compound  symmetry  case  method  result
Rb2VCl4Br2  I4/mmm  Ba substituting for Rb, 1 in 8  PBEsol  density of states within about 0.4 eV of the Fermi energy 0.442 states/eV per atom; spin polarization near the Fermi level 99.90 %; total magnetic moment per cell 5 Bohr magnetons; largest local spin magnetic moment μ_spin 1.183 Bohr magnetons
ZnFeZr6  C2/m, no. 12  -  HSE06  density of states within about 0.4 eV of the Fermi energy 0.791 states/eV per atom; spin polarization near the Fermi level -8.61 %; largest local spin magnetic moment μ_spin 2.527 Bohr magnetons
Ag5CuAl4  Pm  Mg substituting for Ag (site 4 of 5), 1 in 20  PBEsol  density of states within about 0.4 eV of the Fermi energy 0.261 states/eV per atom
Zn2Hf3Y2  R3m, no. 160  Cd_Zn (next to 4 Hf, 4 Y and 3 Zn), 1 of 8 replaced  HSE06  density of states within about 0.4 eV of the Fermi energy 0.538 states/eV per atom
AlB2-type hafnium diboride  -  -  LDA  density of states within about 0.4 eV of the Fermi energy 0.090 states/eV per atom
In2CuNiPd  P3m1, no. 156  -  r²SCAN  density of states within about 0.4 eV of the Fermi energy 0.451 states/eV per atom
L12 GaFe3  -  Ge_Ga, 1 of 8 replaced  PBEsol  density of states within about 0.4 eV of the Fermi energy 0.650 states/eV per atom; spin polarization near the Fermi level -18.00 %; total magnetic moment per cell 54.71 Bohr magnetons; largest local spin magnetic moment μ_spin 2.353 Bohr magnetons
ytterbium dialuminide  Fd-3m, no. 227  -  HISS  density of states within about 0.4 eV of the Fermi energy 0.412 states/eV per atom